Computed values

With optB86b-vdW, we obtain for Au2NiSn (space group #123) an average volume per atom of 16.9 Å3/atom.

With HSE06+D3, we obtain for N2O (space group #62) an average volume per atom of 16.1 Å3/atom.

With HSE06, we obtain for Na3SiTe3 (space group #12) a calculated Eg of 2.32 eV.

With HSE06, we obtain for Ca2Ga2O5 (space group #46) (-2.4% uniaxial strain along [010]) an absorption edge at α = 10 μm⁻¹ of 5.606 eV, a R at 589 nm of 8.828 %, a 589 nm refractive index of 1.845, an absorption index k at 589 nm of 0.000, a 193 nm refractive index of 2.141 and an absorption index k at 193 nm of 0.254.